Simulation summary

SiMe3Cl adsorbed on amorphous SiO2 with 4.1 OH per nm², coverage 0.69 per nm², intact by r²SCAN+rVV10 (remark: one small patch, and a learned potential made the glass; the surface is metastable, as it has a lower form) → closest H···Cl hydrogen-bonding contact, surface O-H as donor 2.22 Å, largest change in d(Si–Cl) from the free to the adsorbed molecule 0.069 Å, largest change in d(Si–C) from the free to the adsorbed molecule -0.011 Å